First-principles data

hydrogen interstitial defect in a-In-Ga-O, In/Ga = 1/5, averaged over sites by HISS (remark: a learned potential made the glass; leaves out levels buried in the valence band, so may be too shallow) → filled Kohn-Sham defect level of H relative to the conduction band minimum (CBM) in the -1 charge state -3.56 eV